DFT results

At the PBE+D3(BJ) level, Sb₂Sr₂CaFe₂O₈ (space group I4/mmm) shows a net magnetization of 0.36 μ_B/atom. At the DFT (LDA) level, Ge2SbAlTe5 (space group P3m1) (-1% biaxial strain in the (0001) plane) shows an elastic strain energy of 1.644 meV per atom and a mean in-plane normal stress in the tension-positive convention of -0.978 GPa. According to RPBE, VTa2NbS8 (space group Pmmm) (-2% biaxial strain in the (001) plane) has a calculated E_gap of 0.00 eV. At the DFT-PBEsol level, cubic Ag₂O (-1.5% equibiaxial strain in (001)) shows a wavenumber of the lowest-lying optical phonon at the Brillouin zone centre (negative if imaginary) of 41.43 cm-1.